{"formula": "monoclinic ZrO2", "expt.": "formation enthalpy -259 kcal/mol (monoclinic, 298 K)", "xc": "r2SCAN", "enthalpy of formation [eV/atom]": -3.74}
{"formula": "Sc4AlN3", "sg": "Cmcm", "xc": "r2SCAN", "enthalpy of formation [eV/atom]": -1.73}